Computed values

aqueous cleavage of the Si-N bond of Si(NH2)3-NHSiH3 (a cluster model of silicon nitride) by acetic acid, associative attack at 1 molar etchant, with 3 more water molecules included explicitly
functional: ωB97M-V/C-PCM//B3LYP-D4
remark: this method missed its lab check; in ωB97M-V/SMD it lies below a neighboring minimum, so is no barrier from that side
Gibbs energy of the fourth transition state relative to the separated reactants (H transfer, 25 °C): 44.5 kJ/mol
Gibbs energy of the fifth transition state relative to the separated reactants (H transfer, 25 °C): 43.7 kJ/mol

gas-phase dissociative electron attachment e⁻ + C6F14 → n-C3F7⁻ + n-C3F7, parent molecule: perfluorohexane
functional: PBE0-D3(BJ)//ωB97X-D3(BJ)
remark: not checked against measurements
thermochemical threshold energy at 0 K: 1.55 eV

tetragonal P42/nmc ZrO₂ with Ce substituting 6.25% of the cations, epitaxially strained to the (001) plane of the polar phase at 0% biaxial strain, in its own lowest-energy orientation, single Zr₃₀Ce₂O₆₄ SQS
functional: LDA
remark: the same calculation in r2SCAN+rVV10 missed its lab check
mean static permittivity (at fixed strain): 44.4
static permittivity normal to the film (at fixed strain, with its fourfold axis in the film's plane): 55.1
lowest principal static permittivity (at fixed strain): 20.8
middle principal static permittivity (at fixed strain): 55.1
highest principal static permittivity (at fixed strain): 57.1

B2 osmium monosilicide, at the r2SCAN equilibrium geometry
functional: HSE06 + Boltzmann transport with a constant relaxation time
remark: the same calculation in r2SCAN missed its lab check on Hall coefficients for a constant mean free path; the mean Hall coefficient's sign depends on the scattering that is assumed
ordinary weak-field Hall coefficient at 295 K (negative if electron-like): 0.919 ×10⁻¹⁰ m³/C

zinc-blende-type AlN alloyed with Ge, with cation-site fractions of 6.25% Ge and 2.08% compensating vacancies, fully relaxed, single Al₄₄Ge₃N₄₈ SQS
functional: r2SCAN
remark: not checked against measurements
lattice constant a: 4.377 Å

Co3C [Pnma]
functional: optB88-vdW//rev-vdW-DF2
remark: not checked against measurements
harmonic free energy of formation at 200 °C: 0.108 eV/atom
harmonic free energy of formation at 300 °C: 0.105 eV/atom
harmonic free energy of formation at 400 °C: 0.102 eV/atom

SiO₂(101) surface in the α-cristobalite phase with a silanol number of 4.9 OH/nm² (single silanols), etch step (*O)3SiF + MeOH(g) → (*O)2SiF(OCH3) + *OH (MeOH breaking the Si-O back bond), in-plane cell area of 1.63 nm²
functional: r2SCAN+rVV10
highest occupied level of the slab (before the step, relative to vacuum): -8.21 eV
lowest unoccupied level of the slab (before the step, relative to vacuum): -1.53 eV
change in the cell's outward dipole (at the transition state, from the surface before the step): 0.31 e Å

amorphous In-Ga oxide (In:Ga = 3:1), In atom (neighbours O at 2.02, 2.03, 2.04 and 2.06 Å; nearest metal Ga at 3.42 Å; 2.32 Å from the defect) at an O vacancy (charge +1; the missing O was bonded to 2 In and 1 Ga; nearest metals Ga at 2.0 Å, In at 2.3 Å, In at 2.4 Å, Ga at 2.9 Å and In at 3.5 Å)
functional: HSE06 on r2SCAN geometries
remark: a learned potential made the glass; it may ionize in a larger cell; this form is never the stable one in HSE06
net s spin on the atom (in its PAW sphere): 0.008 electrons
net p spin on the atom (in its PAW sphere): 0.004 electrons
net d spin on the atom (in its PAW sphere): 0.003 electrons

dimer-reconstructed Si(100)-(2×1) surface with each dimer atom capped by one H, etch step (*Ge)(*Si)(*SiH)SiH + HCl(g) → (*Ge)(*SiH)SiHCl + *SiH (HCl breaking the Si-Si back bond; Ge in place of one of the site's Si neighbours), cell area 1.18 nm²
functional: r2SCAN+rVV10
remark: other bonds change too
length of the new Si-Cl bond in the product: 2.08 Å
length of the new Si-H bond in the product: 1.48 Å

SiO₂ on polar GaN surfaces, O atom (bonded to 2 Si at 1.61 to 1.63 Å with an angle of 143°; 4.8 Å from the defect's centre; 3.2 Å into the amorphous SiO2 from the interface at the Ga face (0001) of GaN) at an O vacancy (charge 0; 1.2 Å into the amorphous SiO2 from the interface at the Ga face (0001) of GaN) in a stack
functional: PBEsol ΔSCF on HSE06 geometries
remark: atoms' shifts narrowly missed their lab check; one small model of the interface
core-level O 1s binding-energy shift (relative to the same atom without the defect): 0.05 eV
initial-state part of the O 1s shift (relative to the same atom without the defect): 0.10 eV
final-state (screening) part of the O 1s shift (relative to the same atom without the defect): -0.05 eV

the aqueous cleavage of the Hf-N bond of Hf(OH)3-NHHf(OH)3 (a cluster model of the oxidised surface of a nitride of Hf) by acid hydrolysis with H3O⁺, 3 further explicit waters, etchant at 1 mol/L, hydrolysis
functional: r2SCAN-D4/SMD//B3LYP-D4
remark: this method missed its lab check; no saddle was found, so a constrained structure stands in for it; includes the metal's uptake of water; the metal may hold too few waters; forms with a further bridge, which can be much lower, were left out
Gibbs energy of the transition state relative to the separated reactants (Hf-N breaks, 25 °C): -116.2 kJ/mol

step in which adsorbed MoI₂ and adsorbed H react to give adsorbed MoI and adsorbed HI on Mo(321)
functional: RPBE//rev-vdW-DF2
remark: no saddle, and the path may rise further; the top lies below the separated reactants or products
energy of the proposed path's top above the separately adsorbed reactants: 2.07 eV

trigonal Ni₂Al₃ intermetallic [P3̄m1, no. 164], Ti_Al defect, Wyckoff position 1a of Al
functional: r2SCAN
relaxation volume (180-site supercell): 3.2 Å³
distance from the defect atom to the nearest Ni atom: 2.43 Å
Bader charge of the Ti defect atom: 1.40 e

hydrogenated amorphous silicon (a-Si:H) containing 10% hydrogen (H₁₂Si₁₀₈ supercell), one triplet O2 molecule, most stable location in one simulation box, center-to-nearest-atom distance in undisturbed glass: 2.22 Å, shortest contact: O···H 2.35 Å
functional: r2SCAN on r2SCAN+rVV10 geometries
remark: not checked against measurements; a learned potential made the glass; the search can miss sites where the gas takes an electron or reacts; for the intact gas, which may also react with the glass
solution energy (from the free gas, negative if bound): 0.19 eV

bare Pt(111), O atom (in C8H10O2Ru; bonded to C; one of 2 alike) of the adsorbed product of the step Ru(dmbd)(CO)3 → Ru(dmbd)(CO)2* + CO* (dmbd = 2,3-dimethylbutadiene), coverage 0.94 per nm²
functional: PBEsol ΔSCF on r2SCAN+rVV10 geometries
remark: its lab check passed, but had no case like this; the program warned about the relaxation's electronic state; the product may have lower forms
core-level O 1s binding energy (from the Fermi level, calibrated to one measured line): 531.10 eV

rutile TiO2 with 2 La for Ti and 2 interstitial Li in 8 formula units, lowest arrangement found, stress-free, space group Ima2, the ideal rutile cell's axes a ≤ b
functional: PBEsol on r2SCAN+rVV10 geometries
remark: this method missed its lab check
optical permittivity along a: 5.18
optical permittivity along b: 5.18
optical permittivity along c: 5.31

perovskite CaTiO3 with 2 interstitial H and 1 Ca vacancy in 8 formula units, lowest arrangement found, stress-free, space group P1, pseudocubic axes a ≤ b ≤ c
functional: PBEsol
remark: not checked against measurements
lattice constant a: 3.796 Å
lattice constant b: 3.803 Å
lattice constant c: 3.825 Å
volume per formula unit: 55.22 Å³
mean bond angle at the anions that join octahedra: 152.3 degrees
largest deviation of a cell angle from 90°: 1.0 degrees

Sc-doped anatase TiO₂ (3 Sc substituting for Ti and 1 interstitial Sc per 16 formula units), minimum-energy configuration among those examined, at zero applied stress
functional: HSE06 on r2SCAN+rVV10 geometries
remark: the same calculation in r2SCAN+rVV10 missed its lab check; the rutile cell can't hold a distortion that may lower it; these methods wrongly put other TiO2 phases below rutile
energy relative to the rutile phase: -39.0 meV per formula unit

hydrogenated amorphous silicon carbonitride (SiCN:H) with 21% H (modelled as Si46N32C26H28), reaction Si-N + HF → Si-F + H-N of one molecule with one Si-N bond, at one 1.81 Å bond picked for a low transition state, with the attacked Si bonded to 2 N and 2 C, and the leaving N to 3 Si at angles of 95° and 130° to the bond
functional: PBE0-D3(BJ) on r2SCAN+rVV10 geometries
remark: the glass is a bond-switching model; this glass's gap and easiest reactions may be those of defects
calculated gap of the cell at Γ (before the molecule comes): 4.65 eV
calculated gap of the cell at Γ (with the molecule beside it, before it reacts): 4.66 eV
calculated gap of the cell at Γ (in the product): 4.70 eV

cubic scandium(III) oxide [Ia3̄, no. 206], S_O defect
functional: DD-RSH-CAM
distance from the S atom to its nearest neighbour, Sc (charge 0): 2.32 Å
displacement of the S atom from the lattice site (charge 0): 0.31 Å

Cu₂O(100) with 5.6 bridging OH per 100 Å² (model for the native oxide on copper), reaction O-[C4H12NSi]* + MoCl5 → O-MoCl4* + [C4H12NSi]Cl at a full inhibitor layer of bis(dimethylamino)dimethylsilane (bound by SiMe2(NMe2)2 + H* → SiC4H12N* + C2H7N; 1.4 per nm²), less one molecule per cell,, at a gas pressure of 10 Pa, in a 1.43 nm² simulation cell
functional: transition-state theory on rev-vdW-DF2//r2SCAN+rVV10
remark: not checked against measurements; with estimated vibrations
log10 of the rate constant of the reaction from the adsorbed state in s⁻¹ (400 °C): -7.1

silyl-transfer reaction In(CH₃)₃ + SiH₂Cl₂ → In(SiHCl₂)(CH₃)₂ + CH₄ in the gas phase
functional: transition-state theory with Eckart tunneling on ωB97M-V//ωB97X-D3(BJ)
remark: not checked against measurements
log10 of the reaction probability per collision (100 °C, high-pressure limit): -25.1
log10 of the reaction probability per collision (200 °C, high-pressure limit): -21.2
log10 of the reaction probability per collision (300 °C, high-pressure limit): -18.5
log10 of the reaction probability per collision (400 °C, high-pressure limit): -16.5

the aqueous cleavage of the Si-N bond of Si(NHSiH3)(NH2)2-NHSiH3 (a cluster model of silicon nitride) by H3PO4, 3 further explicit waters, etchant at 1 mol/L, associative path
functional: r2SCAN-D4/SMD//B3LYP-D4
remark: this method missed its lab check; probably overstates the barrier, as another protonated group would leave first; ωB97M-V's Si-N barriers are far below those from measured etch rates
Gibbs energy barrier at 25 °C (largest rise from the reactants or any minimum reached first, even off the path): 42.3 kJ/mol
log10 of the Eyring rate per bond in s⁻¹ (25 °C, 1 mol/L of etchant): 5.4

splitting of the silicon model compound SiH₂F-SiH₃ at the Si-Si bond by the OH⁻ anion in water, with 3 extra explicit water molecules and 1 M etchant, via an associative route other than the lowest route identified
functional: PBE0-D3(BJ)/SMD//B3LYP-D4
remark: this method missed its lab check; rough, as a constrained structure stands in for a saddle
Gibbs energy barrier at 25 °C (largest rise from the reactants or any minimum reached first): 39.5 kJ/mol